Computed values

DFT-PBEsol run on silicon (001) (clean, 2x1 reconstruction), band of the rock of AsH2 bonded to Si (one mode per cell) at the reacting site after the step AsH3(g) → AsH2* + H* (at the two atoms of one dimer (bare Si and bare Ge)), A_cell = 2.4 nm² (remark: not checked against measurements; the product may have lower forms; rough, from few k-points) finished: in-plane IR intensity per cell (x + y) = 56 km/mol
DFT-PBEsol run on amorphous SiO2 with 4.1 OH/nm², band of the rock of CH3 bonded to N (mixed with the umbrella of CH3 bonded to Si; the highest in wavenumber of 4 such; one mode per cell) at the reacting site before the step O-H* + O-SiMe2(NMe2)* → (O)2SiMe2* + HNMe2 (earlier: SiMe2(NMe2)2 binds at O-H and loses NMe2 as HNMe2), A_cell = 1.5 nm² (remark: not checked against measurements; one small patch, and a learned potential made the glass) finished: absolute IR intensity A per cell (E-field perpendicular to the surface) = 2.0 km/mol